Computed values

- monoclinic Sr4CuO2(O2)3 (Cc), (010) slab: r2SCAN+U+rVV10 ionization energy 4.53 eV
- hexagonal GaWO3(OH)3 (P63), (10-10) slab: r2SCAN+rVV10 ionization energy 8.28 eV
- triclinic Bi6Cu5O12 (P-1), (001) slab: r2SCAN+U+rVV10 ionization energy 4.77 eV
- orthorhombic YCoGeO5 (Pbam), (201) slab, NSP calculation: DFT (r2SCAN) ionization energy 5.28 eV
- rhombohedral Y6WO12 (R-3), (0001) slab: r2SCAN+rVV10 ionization energy 6.18 eV
- monoclinic Sr2Si3O8 (P21/c), (001) slab: DFT (r2SCAN) ionization energy 4.14 eV
- Pa2GeO6 (P-1), (001) surface: r2SCAN+rVV10 ionization energy 5.76 eV
- chalcopyrite silver indium telluride, (110) slab: DFT (r2SCAN) ionization energy 5.37 eV
- monoclinic Cu2InAlO4 (P2/c), (12-1) slab: DFT (r2SCAN) ionization energy 4.70 eV
- orthorhombic VO[BO2F(OH)] (P212121), (100) slab: r2SCAN+U+rVV10 ionization energy 7.68 eV
- orthorhombic Cs2ZnSnS4 (Fddd), (001) slab: r2SCAN+rVV10 ionization energy 5.11 eV
- CuGa2O2(PO4) (C2/c), (010) surface: DFT (r2SCAN) ionization energy 5.66 eV
- cubic NbCu3Po4 (P-43m), (100) slab: r2SCAN+rVV10 ionization energy 4.26 eV
- ZnAlSbTe (Pca21), (010) surface: r2SCAN+rVV10 ionization energy 5.07 eV
- rhombohedral strontium fluoroiodide (SrIF) (R-3m), (0001) slab: r2SCAN+rVV10 ionization energy 7.03 eV
- hexagonal barium tin oxide (BaSnO3) (P63/mmc), (10-10) slab: DFT (r2SCAN) ionization energy 5.24 eV; vs expt.: BaSnO3 (Pm-3m): ionisation energy 7.01 eV
- cubic magnesium peroxide (MgO2) (Pa-3), (100) slab: DFT (r2SCAN) ionization energy 5.93 eV
- orthorhombic Ge3Si5 (Pmma), (001) slab: r2SCAN+rVV10 ionization energy 4.82 eV
- cubic Ba2NdFeO6 (Fm-3m), (110) slab: r2SCAN+U (remark: 4f levels left out) ionization energy 5.08 eV
- hexagonal molybdenum(VI) oxide (MoO3) (P63/m), (10-10) slab: r2SCAN+U+rVV10 ionization energy 8.36 eV; vs expt.: MoO3 (Pnma): ionisation energy 9.5 eV
- orthorhombic Ba2CaB2N4 (Cmmm), (001) slab: r2SCAN+rVV10 ionization energy 3.63 eV
- stannite Ag2CdGeSe4, (001) slab: DFT (r2SCAN) ionization energy 5.24 eV
- NaAgAu2Hf2O6 (C2/m), (100) surface: DFT (r2SCAN) ionization energy 5.37 eV
- monoclinic PbSm2ZrO7 (P2/c), (010) slab: DFT (r2SCAN) (remark: 4f levels left out) ionization energy 6.05 eV